First-principles data

formula & symmetry & case & functional & remark & result & measured \\
\hline
BaPtGe3 & I4mm & Ga substituting for Ge (5-fold site), 1 in 15 & HSE & - & average DOS within approximately ±0.4 eV of the Fermi level 0.287 states/eV per atom & - \\
VO$_2$ (100) & I4/m & t$_{film}$ = 10.0 Å & GGA-PBEsol & - & surface energy γ 0.5 J m-2 & - \\
Cd$_4$ZnS$_3$Se$_2$ & Immm & - & GGA-PBEsol & doubtful: the cell and its end members may not have kept one structure & alloy formation enthalpy from the Immm parent compounds Cd$_5$S$_3$Se$_2$ and Zn$_5$S$_3$Se$_2$ 16.17 meV atom⁻¹ & - \\
Sn$_3$Ge$_4$ & C2/m & - & r²SCAN & - & heat of formation 0.0 eV atom⁻¹ & - \\
Al$_2$CuHf & P4/mmm & neutral missing copper atom, 32 atoms per supercell & SG4 & - & average DOS within approximately ±0.4 eV of the Fermi level 0.396 states/eV per atom & - \\
bct Sn (001) & I4/mmm & t$_{film}$ = 21.9 Å & MGGAC & - & work function Φ 4.3 eV & Sn (I41/amd): work function = 4.38 eV (average of many determinations) \\
MnKRbF$_6$ (110) & F-43m & t$_{film}$ = 8.8 Å & HSE & - & electron affinity χ 4.1 eV & - \\
FeNbS$_5$ & P2$_1$/m & - & rVV10 & - & heat of formation -0.7 eV atom⁻¹ & - \\